First-principles data

Crystal	Symmetry	Case	Theory	Smallest-magnitude principal component of the carbon-13 HFC tensor [MHz]	Intermediate-magnitude principal value of the ¹³C hyperfine tensor [MHz]	¹³C hyperfine principal value Azz (largest in magnitude) [MHz]	Part of the ¹³C hyperfine constant a_iso due to core-electron spin polarization [MHz]
C (carbon)	Fd-3m	B(C)-N(C), charge -1, spin 1/2, about Cs symmetry, nucleus: C with 4 C at 1.48 to 1.55 Å, 1.48 Å from the atom with the most spin	HSE06 hybrid DFT	-19.7	-21.7	-22.7	3.15